[harmonic transition-state theory on RPBE//rev-vdW-DF2] reaction TiCpNCl* → TiNCl* + (Cp)* on N/Ti-terminated TiN(100) (remark: DFT didn't follow the whole path): log10 of the forward rate constant in s⁻¹ (200 °C) = -3.3, log10 of the forward rate constant in s⁻¹ (300 °C) = -0.3, log10 of the forward rate constant in s⁻¹ (400 °C) = 1.7, log10 of the backward rate constant in s⁻¹ (300 °C, per site at unit coverages) = 10.5
[harmonic transition-state theory on optB88-vdW//rev-vdW-DF2] the reaction Zn(C2H5)* → Zn* + C2H5* on Rh(111) (remark: the same calculation in rev-vdW-DF2 missed its lab check on barriers): log10 of the forward rate constant in s⁻¹ (200 °C) = 7.1, log10 of the forward rate constant in s⁻¹ (300 °C) = 8.0, log10 of the forward rate constant in s⁻¹ (400 °C) = 8.6, log10 of the backward rate constant in s⁻¹ (300 °C, per site at unit coverages) = 7.2
[harmonic transition-state theory on rev-vdW-DF2] the reaction AlF3* → AlF2* + F* on Al/Rh-terminated RhAl(110) (remark: this method missed its lab check on barriers): log10 of the forward rate constant in s⁻¹ (200 °C) = 6.5, log10 of the forward rate constant in s⁻¹ (300 °C) = 7.7, log10 of the forward rate constant in s⁻¹ (400 °C) = 8.6, log10 of the backward rate constant in s⁻¹ (300 °C, per site at unit coverages) = 11.4, log10 of the reaction probability per collision from the gas (300 °C) = 0.0
[harmonic transition-state theory on RPBE//rev-vdW-DF2] MoNBr* → MoBr* + N* on the Mo/N-terminated β-Mo2N(001) surface (remark: the surface itself rearranges): log10 of the forward rate constant in s⁻¹ (200 °C) = 4.3, log10 of the forward rate constant in s⁻¹ (300 °C) = 5.8, log10 of the forward rate constant in s⁻¹ (400 °C) = 6.8, log10 of the backward rate constant in s⁻¹ (300 °C, per site at unit coverages) = 9.2
[harmonic transition-state theory on r2SCAN+rVV10//rev-vdW-DF2] on Ru(0001), the step Ru(cyclo-CCH2CH2CHCHCH2CH2CH)(CH2CHCH2)2(a) → Ru(CH2CHCH2)2(a) + cyclo-CCH2CH2CHCHCH2CH2CH(a) (remark: the same calculation in rev-vdW-DF2 missed its lab check on barriers; the barrier may be far too high, as the path may not begin at the reactant's lowest pose): log10 of the forward rate constant in s⁻¹ (200 °C) = 4.6, log10 of the forward rate constant in s⁻¹ (300 °C) = 6.1, log10 of the forward rate constant in s⁻¹ (400 °C) = 7.2, log10 of the backward rate constant in s⁻¹ (300 °C, per site at unit coverages) = -1.4
[harmonic transition-state theory on rev-vdW-DF2] the reaction CHCC* → CH* + C2* on Mo(110) (remark: this method missed its lab check on barriers): log10 of the forward rate constant in s⁻¹ (200 °C) = 8.3, log10 of the forward rate constant in s⁻¹ (300 °C) = 9.1, log10 of the forward rate constant in s⁻¹ (400 °C) = 9.7, log10 of the backward rate constant in s⁻¹ (300 °C, per site at unit coverages) = 1.3
[harmonic transition-state theory on r2SCAN+rVV10//rev-vdW-DF2] the reaction WF6* + Si* → WF5* + SiF* on W(110) (remark: the same calculation in rev-vdW-DF2 missed its lab check on barriers; an adsorbed state has a lower form, perhaps behind a barrier): log10 of the forward rate constant in s⁻¹ (200 °C, per site at unit coverages) = 4.4, log10 of the forward rate constant in s⁻¹ (300 °C, per site at unit coverages) = 5.9, log10 of the forward rate constant in s⁻¹ (400 °C, per site at unit coverages) = 7.0
[harmonic transition-state theory on RPBE//rev-vdW-DF2] the reaction CH2CO* → CH2* + CO* on Ir(111): log10 of the forward rate constant in s⁻¹ (200 °C) = 11.3, log10 of the forward rate constant in s⁻¹ (300 °C) = 11.8, log10 of the forward rate constant in s⁻¹ (400 °C) = 12.1, log10 of the backward rate constant in s⁻¹ (300 °C, per site at unit coverages) = 0.8, log10 of the reaction probability per collision from the gas (300 °C) = -0.1
[harmonic transition-state theory on RPBE//rev-vdW-DF2] the reaction H2* → 2 H* on Si-terminated ZrSi2(021) (axes c < a < b): log10 of the forward rate constant in s⁻¹ (200 °C) = 10.1, log10 of the forward rate constant in s⁻¹ (300 °C) = 10.6, log10 of the forward rate constant in s⁻¹ (400 °C) = 10.9, log10 of the backward rate constant in s⁻¹ (300 °C, per site at unit coverages) = 2.5, log10 of the reaction probability per collision from the gas (300 °C) = -5.3
[harmonic transition-state theory on optB88-vdW//rev-vdW-DF2] elementary step cyclo-C6* → open-chain C6* over Si-terminated CoSi2(111), chain-C6: a chain of bare carbon atoms, ring-C6: a ring of bare carbon atoms (remark: the same calculation in rev-vdW-DF2 missed its lab check on barriers): log10 of the forward rate constant in s⁻¹ (200 °C) = 7.5, log10 of the forward rate constant in s⁻¹ (300 °C) = 8.5, log10 of the forward rate constant in s⁻¹ (400 °C) = 9.3
[harmonic transition-state theory on optB88-vdW//rev-vdW-DF2] elementary step SiHN(CH3)2* + * → N(CH3)2* + SiH* on Si-terminated Mo3Si(110) (remark: the same calculation in rev-vdW-DF2 missed its lab check on barriers): log10 of the forward rate constant in s⁻¹ (200 °C) = 7.4, log10 of the forward rate constant in s⁻¹ (300 °C) = 8.6, log10 of the forward rate constant in s⁻¹ (400 °C) = 9.4, log10 of the backward rate constant in s⁻¹ (300 °C, per site at unit coverages) = 9.8
[harmonic transition-state theory on rev-vdW-DF2] SiH3N(CH3)2* → SiH2N(CH3)2* + H* on Ni/Si-terminated NiSi(111) with 1.7 preadsorbed CH2CHCH2 per nm², 1.16 nm² cell (remark: this method missed its lab check on clean surfaces' barriers; an adsorbed state may be short-lived; may be too fast, as any rise to the separated fragments isn't counted): log10 of the forward rate constant in s⁻¹ (200 °C) = 13.0, log10 of the forward rate constant in s⁻¹ (300 °C) = 13.1, log10 of the forward rate constant in s⁻¹ (400 °C) = 13.1
[harmonic transition-state theory on optB88-vdW//rev-vdW-DF2] reaction SiI* → I* + Si* on Si-terminated hexagonal MoSi2(10-11) (remark: the same calculation in rev-vdW-DF2 missed its lab check on barriers; the barrier may be too low, as DFT didn't follow the whole path): log10 of the forward rate constant in s⁻¹ (200 °C) = 8.3, log10 of the forward rate constant in s⁻¹ (300 °C) = 9.1, log10 of the forward rate constant in s⁻¹ (400 °C) = 9.6
[harmonic transition-state theory on optB88-vdW//rev-vdW-DF2] O atom transfer from adsorbed WOF3 to the Si-terminated (112) surface of tetragonal WSi2, leaving WF3* (remark: the same calculation in rev-vdW-DF2 missed its lab check on barriers; a much lower path may exist): log10 of the forward rate constant in s⁻¹ (200 °C) = -1.8, log10 of the forward rate constant in s⁻¹ (300 °C) = 0.8, log10 of the forward rate constant in s⁻¹ (400 °C) = 2.5
[harmonic transition-state theory on r2SCAN+rVV10//rev-vdW-DF2] scission of Si2Cl6* into SiCl2SiCl3* and Cl* on the (011) face of IrSi terminated by Si (axes b < a < c) (remark: the same calculation in rev-vdW-DF2 missed its lab check on barriers): log10 of the forward rate constant in s⁻¹ (200 °C) = 4.5, log10 of the forward rate constant in s⁻¹ (300 °C) = 5.9, log10 of the forward rate constant in s⁻¹ (400 °C) = 6.8, log10 of the backward rate constant in s⁻¹ (300 °C, per site at unit coverages) = -12.5, log10 of the reaction probability per collision from the gas (300 °C) = -5.7
[harmonic transition-state theory on rev-vdW-DF2] surface decomposition of PF3* to PF2* + F* on the Si termination of NiSi2(111) (remark: this method missed its lab check on barriers): log10 of the forward rate constant in s⁻¹ (200 °C) = 4.8, log10 of the forward rate constant in s⁻¹ (300 °C) = 6.1, log10 of the forward rate constant in s⁻¹ (400 °C) = 7.1, log10 of the backward rate constant in s⁻¹ (300 °C, per site at unit coverages) = -2.0, log10 of the reaction probability per collision from the gas (300 °C) = -7.1